First-principles data

Al1 Cs2 F6 Li1 (P-3m1) / r2SCAN+rVV10 / formation energy from the elements -3.50 eV per atom